DFT results

r2SCAN+rVV10 predicts that Cs2OsCl5F (space group I4mm, #107) has an electrons per atom (filled shells, Cs 5p) of 6.0, a band centre from the valence band top (filled shells, Cs 5p) of -7.56 eV, an electrons per atom (filled shells, Os 5d) of 5.9, a band centre from the valence band top (filled shells, Os 5d) of -3.60 eV, an electrons per atom (filled shells, Cl 3p) of 5.5 and a band centre from the valence band top (filled shells, Cl 3p) of -3.32 eV.
r2SCAN+U predicts that CoCrRuO6 (space group P42nm) has an electrons per atom (filled shells, Co 3d) of 7.1, a band centre from the Fermi level (filled shells, Co 3d) of -2.97 eV, an electrons per atom (filled shells, Cr 3d) of 4.0, a band centre from the Fermi level (filled shells, Cr 3d) of -3.26 eV, an electrons per atom (filled shells, Ru 4d) of 5.7 and a band centre from the Fermi level (filled shells, Ru 4d) of -4.04 eV.